With r²SCAN, we obtain for a (110)-oriented GaMn₃ surface in Pm3̄m a work function of 4.05 eV.
With r2SCAN+rVV10, we obtain for F₈IY in P2₁ (nonmagnetic calculation) a calculated bandgap energy of 4.14 eV.
Calculations on HgO₂Yb in P2/c with HSEsol (remark: the magnetic order is undecided) yield a magnetization M of 0.00 μB per atom.
With r2SCAN+rVV10, we obtain for Bi₂SeSi₂ in P2/m a formation energy per atom of -0.07 eV atom⁻¹.
With r2SCAN+U, we obtain for Fe₁₂O₃₀PV₅ in C2 an energy above the lowest-energy combination of other phases of 46 meV/atom.
With r2SCAN+rVV10, we obtain for the (105) surface of Be4P2S in I-4m2 a γ_surf of 1.02 J/m2.
Calculations on HfTiC in P4/mmm with r²SCAN yield a bulk modulus B_0 of 186 GPa.
With r2SCAN+rVV10, we obtain for a (110)-oriented CdI₄Sr surface in Cmcm an ionisation energy of 6.81 eV.
With HSE06, we obtain for BiTiOsO6 in Pna21 a calculated bandgap energy of 2.00 eV.
Calculations on CaFe8In4V2O24 in C2/m with r2SCAN+U yield a bulk modulus B_0 of 159 GPa.
With r²SCAN, we obtain for K2Na2VMo3O12 in Cc an elastic shear modulus of 26 GPa and a Young modulus of 67 GPa.
With r2SCAN+U, we obtain for V5O6 in R-3 an atomic volume of 10.3 Å³ per atom.
With r²SCAN, we obtain for Y4MgIrSi2 in I4/mcm (remark: the magnetic order is undecided) a magnetization M of 0.12 μB per atom.
With r²SCAN, we obtain for AlO₅SbSr₂ in Pna2₁ a formation energy per atom of -2.72 eV atom⁻¹.
Calculations on CsInO₂ in I4̄2d with r2SCAN+rVV10 yield a bulk modulus B_0 of 52 GPa.
With r²SCAN, we obtain for InO₄RhSr in P1̄ an atomic volume of 14.3 Å³ per atom.